DFT results

Within r2SCAN+U, Na5MnO4 (space group No. 31) is found to have a u_rms(Na) along a at 298 K of 0.122 Å, an RMS atomic displacement (Na, b axis, 298 K) of 0.115 Å, an rms vibrational amplitude of sodium in the c direction at 298 K of 0.121 Å, a u_rms(Mn) along a at 298 K of 0.074 Å, an RMS atomic displacement (Mn, b axis, 298 K) of 0.084 Å and an rms vibrational amplitude of manganese in the c direction at 298 K of 0.087 Å. ordered Mg0.75Zn0.25O (space group No. 166) was studied in r²SCAN, where its rms vibrational amplitude of magnesium in the c direction at 298 K equals 0.065 Å, its rms displacement of Mg perpendicular to c at 298 K equals 0.064 Å, its rms vibrational amplitude of zinc in the c direction at 298 K equals 0.068 Å, its rms displacement of Zn perpendicular to c at 298 K equals 0.071 Å, its rms vibrational amplitude of oxygen in the c direction at 298 K equals 0.065 Å and its rms displacement of O perpendicular to c at 298 K equals 0.066 Å. AgInW2O8 (silver indium tungstate) (space group No. 13) was studied in r²SCAN, where its u_rms(W) along a at 298 K equals 0.075 Å, its RMS atomic displacement (W, b axis, 298 K) equals 0.070 Å, its rms vibrational amplitude of tungsten in the c direction at 298 K equals 0.063 Å, its u_rms(O) along a at 298 K equals 0.093 Å, its RMS atomic displacement (O, b axis, 298 K) equals 0.092 Å and its rms vibrational amplitude of oxygen in the c direction at 298 K equals 0.088 Å. Within r²SCAN, Tm2O2S (space group P-3m1) is found to have an rms vibrational amplitude of thulium in the c direction at 298 K of 0.061 Å, an rms displacement of Tm perpendicular to c at 298 K of 0.060 Å, an rms vibrational amplitude of oxygen in the c direction at 298 K of 0.069 Å, an rms displacement of O perpendicular to c at 298 K of 0.071 Å, an rms vibrational amplitude of sulfur in the c direction at 298 K of 0.067 Å and an rms displacement of S perpendicular to c at 298 K of 0.073 Å. Within r²SCAN, ordered Ba0.5Sr0.25Ca0.25O (space group No. 10) is found to have a u_rms(Ba) along a at 298 K of 0.088 Å, an RMS atomic displacement (Ba, b axis, 298 K) of 0.088 Å, an rms vibrational amplitude of barium in the c direction at 298 K of 0.094 Å, a u_rms(Sr) along a at 298 K of 0.084 Å, an RMS atomic displacement (Sr, b axis, 298 K) of 0.081 Å and an rms vibrational amplitude of strontium in the c direction at 298 K of 0.078 Å. LiScP2O7 (lithium scandium pyrophosphate) (space group No. 4) was studied in r²SCAN, where its u_rms(Li) along a at 298 K equals 0.132 Å, its RMS atomic displacement (Li, b axis, 298 K) equals 0.111 Å, its rms vibrational amplitude of lithium in the c direction at 298 K equals 0.127 Å, its u_rms(Sc) along a at 298 K equals 0.074 Å, its RMS atomic displacement (Sc, b axis, 298 K) equals 0.072 Å and its rms vibrational amplitude of scandium in the c direction at 298 K equals 0.078 Å. Within r2SCAN+U, SrTi4O8 (space group P-1) is found to have a u_rms(O) along a at 298 K of 0.073 Å, an RMS atomic displacement (O, b axis, 298 K) of 0.074 Å and an rms vibrational amplitude of oxygen in the c direction at 298 K of 0.091 Å. LiBaBO3 (space group No. 14) was studied in r²SCAN, where its u_rms(Li) along a at 298 K equals 0.115 Å, its RMS atomic displacement (Li, b axis, 298 K) equals 0.102 Å, its rms vibrational amplitude of lithium in the c direction at 298 K equals 0.111 Å, its u_rms(Ba) along a at 298 K equals 0.090 Å, its RMS atomic displacement (Ba, b axis, 298 K) equals 0.084 Å and its rms vibrational amplitude of barium in the c direction at 298 K equals 0.090 Å. Within r²SCAN, BaZn3(BO3)2F2 (space group No. 147) is found to have an rms vibrational amplitude of oxygen in the c direction at 298 K of 0.117 Å, an rms displacement of O perpendicular to c at 298 K of 0.074 Å, an rms vibrational amplitude of fluorine in the c direction at 298 K of 0.102 Å and an rms displacement of F perpendicular to c at 298 K of 0.124 Å. orthorhombic lanthanum rhodate was studied in r²SCAN, where its u_rms(La) along a at 298 K equals 0.074 Å, its RMS atomic displacement (La, b axis, 298 K) equals 0.071 Å, its rms vibrational amplitude of lanthanum in the c direction at 298 K equals 0.074 Å, its u_rms(Rh) along a at 298 K equals 0.057 Å, its RMS atomic displacement (Rh, b axis, 298 K) equals 0.055 Å and its rms vibrational amplitude of rhodium in the c direction at 298 K equals 0.058 Å. Mn3Co4Al (space group No. 139) was studied in r²SCAN, where its rms vibrational amplitude of manganese in the c direction at 298 K equals 0.058 Å, its rms displacement of Mn perpendicular to c at 298 K equals 0.057 Å, its rms vibrational amplitude of cobalt in the c direction at 298 K equals 0.059 Å, its rms displacement of Co perpendicular to c at 298 K equals 0.059 Å, its rms vibrational amplitude of aluminum in the c direction at 298 K equals 0.063 Å and its rms displacement of Al perpendicular to c at 298 K equals 0.064 Å. Pb2CdTeO6 (space group No. 15) was studied in r²SCAN, where its u_rms(Pb) along a at 298 K equals 0.106 Å, its RMS atomic displacement (Pb, b axis, 298 K) equals 0.099 Å, its rms vibrational amplitude of lead in the c direction at 298 K equals 0.099 Å, its u_rms(Cd) along a at 298 K equals 0.087 Å, its RMS atomic displacement (Cd, b axis, 298 K) equals 0.097 Å and its rms vibrational amplitude of cadmium in the c direction at 298 K equals 0.081 Å.